DFT results

compound	space group	functional	onset of direct absorption at 1 per μm [eV]	calculated onset above band gap [eV]	onset of direct absorption at 10 per μm [eV]	direct absorption at 589 nm [per μm]	efficiency of an ideal solar cell 0.5 μm thick by direct absorption [%]
Tl2BeSnF6	P1	r2SCAN shifted to the HSE06 gap	4.16	0.04	4.71	0.00	0.0
Fe2(HPO3)F2	Pnma	r2SCAN+U shifted to the HSE06 gap	4.17	0.10	6.77	0.00	0.0
LiPbVCl6	P312	r2SCAN+U shifted to the HSE06 gap	2.87	0.04	4.40	0.00	3.7
beta-Cu2P2O7	C2/m	r2SCAN shifted to the HSE06 gap	4.34	0.09	4.63	0.00	0.0
C8H11Cl3CuN4O3	P-1	r2SCAN+rVV10 shifted to the HSE06 gap	3.28	0.15	3.71	0.00	1.7
CeNi(BO3)2	R-3	r2SCAN+U shifted to the HSE06 gap	3.04	0.08	3.32	0.00	4.1
CsH3As4O12	P1	r2SCAN shifted to the HSE06 gap	5.43	0.32	6.30	0.00	0.0
Sr4Mn3O10	Cmce	r2SCAN+U shifted to the HSE06 gap	3.79	0.00	3.86	0.00	0.3
C13H14N6O2	P-1	r2SCAN+rVV10 shifted to the HSE06 gap	4.08	0.12	4.23	0.00	0.0
Sr2P2O7	C2/m	r2SCAN shifted to the HSE06 gap	7.70	0.97	8.53	0.00	0.0
RaHfTeO6	P-31c	r2SCAN shifted to the HSE06 gap	5.03	0.60	5.68	0.00	0.0
LiInVCl6	P-31c	r2SCAN+U shifted to the HSE06 gap	3.14	0.21	3.22	0.00	2.1
C3H5N9	P-1	r2SCAN+rVV10 shifted to the HSE06 gap	5.17	0.64	5.35	0.00	0.0
K3Pa2UN6	C2/m	r2SCAN shifted to the HSE06 gap	3.04	0.04	3.12	0.00	3.6
tetragonal BiOCl	-	r2SCAN+rVV10 shifted to the HSE06 gap	4.21	0.63	4.97	0.00	0.0
In(IO3)2(OH)·H2O	P-1	r2SCAN+rVV10 shifted to the HSE06 gap	5.21	0.22	5.37	0.00	0.0
Li2(N2H4)(BH4)2	P212121	r2SCAN+rVV10 shifted to the HSE06 gap	7.84	0.10	8.12	0.00	0.0
BiSnTaO6	P-31c	r2SCAN shifted to the HSE06 gap	4.14	0.87	4.67	0.00	0.9
Rb2HfF6	P-3m1	r2SCAN shifted to the HSE06 gap	9.75	0.22	9.94	0.00	0.0
Na4OAt2	I4/mmm	r2SCAN shifted to the HSE06 gap + SOC	2.82	0.04	4.21	0.00	6.6
Li2SO4·H2O	P21	r2SCAN shifted to the HSE06 gap	8.71	1.01	9.60	0.00	0.0
POCl3	Pnma	r2SCAN+rVV10 shifted to the HSE06 gap	6.34	0.17	6.53	0.00	0.0
PbBe2(BO3)2	P-1	r2SCAN shifted to the HSE06 gap + SOC	4.89	0.37	4.95	0.00	0.0
Cs2RbSr2Cl7	I4/mmm	r2SCAN+rVV10 shifted to the HSE06 gap	6.34	0.15	7.38	0.00	0.0